Simulation summary

N12 predicts that Cu2In3 (P-3m1) (on the lattice of Pd2In3) has a density of states within about 0.2 eV of the Fermi level of 0.403 states/eV per atom.

SCAN+rVV10 gives La2Zn2GeSn (P-6m2) a density of states within about 0.2 eV of the Fermi level of 0.613 states/eV per atom.

r2SCAN predicts that CoGeV (No. 194) (remark: doubtful: the average over energy may be far from the value at the Fermi level itself, and can even change the other way) has a density of states within about 0.2 eV of the Fermi level of 0.994 states/eV per atom.

rVV10 predicts that TiSnSe4 (P-3m1) has a density of states within about 0.2 eV of the Fermi level of 0.211 states/eV per atom, a shear modulus (Hill average) of 18.16 GPa, a Young's modulus (Hill average) of 46.66 GPa, an elastic constant C11 of 101.6 GPa, an elastic constant C12 of 27.71 GPa and an elastic constant C13 of 17.40 GPa.

r2SCAN gives Cu2NiSc3 (No. 65) (under 6 GPa) a density of states within about 0.2 eV of the Fermi level of 0.618 states/eV per atom.

LDA (VWN) predicts that Sc2AgSi2 (P4/mbm) has a density of states within about 0.2 eV of the Fermi level of 0.520 states/eV per atom.

HSE06 gives In3LaPt (No. 107) (+2% biaxial strain parallel to (001)) a density of states within about 0.2 eV of the Fermi level of 0.379 states/eV per atom, an energy relative to the unstrained cell of 4.110 meV/atom and a mean in-plane stress, positive in tension of 1.255 GPa.

WC gives NiRh2Ti3 (No. 123) a density of states within about 0.2 eV of the Fermi level of 1.280 states/eV per atom.